Computed values

amorphous La82Hf18 oxide; r²SCAN+rVV10 (remark: a learned potential made the glass; this method failed its lab check; its conductivities tend to be low); Allen-Feldman thermal conductivity at 600 K: 0.814 W/m·K
a-GeSbTe (atomic ratio Ge:Sb:Te = 30:18:52); r²SCAN+rVV10 (remark: a learned potential made the glass; this method failed its lab check; its conductivities tend to be low); Allen-Feldman thermal conductivity at 100 K: 0.154 W/m·K; Allen-Feldman thermal conductivity at 150 K: 0.161 W/m·K; Allen-Feldman thermal conductivity at 200 K: 0.163 W/m·K; Allen-Feldman thermal conductivity at 250 K: 0.165 W/m·K; Allen-Feldman thermal conductivity at 400 K: 0.166 W/m·K; Allen-Feldman thermal conductivity at 500 K: 0.166 W/m·K
a-SbTeSeS (atomic ratio Sb:Te:Se:S = 39:14:28:19); r²SCAN+rVV10 (remark: a learned potential made the glass; this method failed its lab check; its conductivities tend to be low); Allen-Feldman thermal conductivity at 600 K: 0.174 W/m·K
a-Al21.6Hf18.4O41.4N18.6; r²SCAN+rVV10 (remark: a learned potential made the glass; this method failed its lab check; its conductivities tend to be low); Allen-Feldman thermal conductivity at 600 K: 1.02 W/m·K
a-Ga21.1Zn11.4In9.7O57.7; r²SCAN+rVV10 (remark: a learned potential made the glass; this method failed its lab check; its conductivities tend to be low); Allen-Feldman thermal conductivity at 600 K: 0.905 W/m·K
amorphous Si95Ti5 oxide; r²SCAN+rVV10 (remark: a learned potential made the glass; the cells have voids; this method failed its lab check; its conductivities tend to be low); Allen-Feldman thermal conductivity at 600 K: 1.13 W/m·K
amorphous Si50K30Ge20 oxide; r²SCAN+rVV10 (remark: a learned potential made the glass; the cells have voids; this method failed its lab check; its conductivities tend to be low); Allen-Feldman thermal conductivity at 600 K: 0.641 W/m·K
amorphous Si72C28 at 2.301 g/cm³; r²SCAN+rVV10 (remark: a learned potential made the glass; this method failed its lab check; its conductivities tend to be low); Allen-Feldman thermal conductivity at 600 K: 0.815 W/m·K
a-AgPTeSe (atomic ratio Ag:P:Te:Se = 13:9:73:5); r²SCAN+rVV10 (remark: a learned potential made the glass; this method failed its lab check; its conductivities tend to be low); Allen-Feldman thermal conductivity at 100 K: 0.150 W/m·K; Allen-Feldman thermal conductivity at 150 K: 0.155 W/m·K; Allen-Feldman thermal conductivity at 200 K: 0.157 W/m·K; Allen-Feldman thermal conductivity at 250 K: 0.158 W/m·K; Allen-Feldman thermal conductivity at 400 K: 0.159 W/m·K; Allen-Feldman thermal conductivity at 500 K: 0.159 W/m·K
amorphous Sb50S25Se25; r²SCAN+rVV10 (remark: a learned potential made the glass; this method failed its lab check; its conductivities tend to be low); Allen-Feldman thermal conductivity at 100 K: 0.147 W/m·K; Allen-Feldman thermal conductivity at 150 K: 0.158 W/m·K; Allen-Feldman thermal conductivity at 200 K: 0.162 W/m·K; Allen-Feldman thermal conductivity at 250 K: 0.164 W/m·K; Allen-Feldman thermal conductivity at 400 K: 0.167 W/m·K; Allen-Feldman thermal conductivity at 500 K: 0.168 W/m·K
a-Zn24.2In13.9Al6.7O55.2; r²SCAN+rVV10 (remark: a learned potential made the glass; this method failed its lab check; its conductivities tend to be low); Allen-Feldman thermal conductivity at 600 K: 0.829 W/m·K
amorphous Hf58Al25Ta17 oxide; r²SCAN+rVV10 (remark: a learned potential made the glass; this method failed its lab check; its conductivities tend to be low); Allen-Feldman thermal conductivity at 100 K: 0.372 W/m·K; Allen-Feldman thermal conductivity at 150 K: 0.528 W/m·K; Allen-Feldman thermal conductivity at 200 K: 0.652 W/m·K; Allen-Feldman thermal conductivity at 250 K: 0.746 W/m·K; Allen-Feldman thermal conductivity at 400 K: 0.906 W/m·K; Allen-Feldman thermal conductivity at 500 K: 0.957 W/m·K
a-SnGeSe (atomic ratio Sn:Ge:Se = 10:26:64); r²SCAN+rVV10 (remark: a learned potential made the glass; this method failed its lab check; its conductivities tend to be low); Allen-Feldman thermal conductivity at 600 K: 0.154 W/m·K
a-Al22.6Si19.3O29.7N28.5; r²SCAN+rVV10 (remark: a learned potential made the glass; this method failed its lab check; its conductivities tend to be low); Allen-Feldman thermal conductivity at 600 K: 1.62 W/m·K
a-Sn22.6Ga11.5Zn1.8O64.2; r²SCAN+rVV10 (remark: a learned potential made the glass; this method failed its lab check; its conductivities tend to be low); Allen-Feldman thermal conductivity at 600 K: 0.975 W/m·K
a-Si19.6Al17.4O58.6N4.4; r²SCAN+rVV10 (remark: a learned potential made the glass; this method failed its lab check; its conductivities tend to be low); Allen-Feldman thermal conductivity at 100 K: 0.472 W/m·K; Allen-Feldman thermal conductivity at 150 K: 0.699 W/m·K; Allen-Feldman thermal conductivity at 200 K: 0.865 W/m·K; Allen-Feldman thermal conductivity at 250 K: 0.987 W/m·K; Allen-Feldman thermal conductivity at 400 K: 1.20 W/m·K; Allen-Feldman thermal conductivity at 500 K: 1.27 W/m·K
a-Ga17.9Zn14.4W6.6O61.1; r²SCAN+rVV10 (remark: a learned potential made the glass; this method failed its lab check; its conductivities tend to be low); Allen-Feldman thermal conductivity at 600 K: 0.763 W/m·K
a-La16.6Hf13.4Zr6.1O63.9; r²SCAN+rVV10 (remark: a learned potential made the glass; this method failed its lab check; its conductivities tend to be low); Allen-Feldman thermal conductivity at 100 K: 0.414 W/m·K; Allen-Feldman thermal conductivity at 150 K: 0.559 W/m·K; Allen-Feldman thermal conductivity at 200 K: 0.662 W/m·K; Allen-Feldman thermal conductivity at 250 K: 0.732 W/m·K; Allen-Feldman thermal conductivity at 400 K: 0.838 W/m·K; Allen-Feldman thermal conductivity at 500 K: 0.869 W/m·K
a-C:H (93 at.% C and 7 at.% H, ρ = 2.408 g/cm³); r²SCAN+rVV10 (remark: a learned potential made the glass; this method failed its lab check; its conductivities tend to be low); Allen-Feldman thermal conductivity at 600 K: 2.80 W/m·K
a-In24.7Sn12.7O62.5; r²SCAN+rVV10 (remark: a learned potential made the glass; this method failed its lab check; its conductivities tend to be low); Allen-Feldman thermal conductivity at 600 K: 0.883 W/m·K
a-Ta20.2Pb14.6O65.2; r²SCAN+rVV10 (remark: a learned potential made the glass; this method failed its lab check; its conductivities tend to be low); Allen-Feldman thermal conductivity at 600 K: 0.572 W/m·K
a-InAsSe (atomic ratio In:As:Se = 18:20:62); r²SCAN+rVV10 (remark: a learned potential made the glass; this method failed its lab check; its conductivities tend to be low); Allen-Feldman thermal conductivity at 600 K: 0.176 W/m·K
a-GeSbTe (atomic ratio Ge:Sb:Te = 6:6:88); r²SCAN+rVV10 (remark: a learned potential made the glass; this method failed its lab check; its conductivities tend to be low); Allen-Feldman thermal conductivity at 600 K: 0.142 W/m·K
a-Hf17.5La10.6Al8.4O63.5; r²SCAN+rVV10 (remark: a learned potential made the glass; this method failed its lab check; its conductivities tend to be low); Allen-Feldman thermal conductivity at 100 K: 0.373 W/m·K; Allen-Feldman thermal conductivity at 150 K: 0.514 W/m·K; Allen-Feldman thermal conductivity at 200 K: 0.620 W/m·K; Allen-Feldman thermal conductivity at 250 K: 0.697 W/m·K; Allen-Feldman thermal conductivity at 400 K: 0.821 W/m·K; Allen-Feldman thermal conductivity at 500 K: 0.859 W/m·K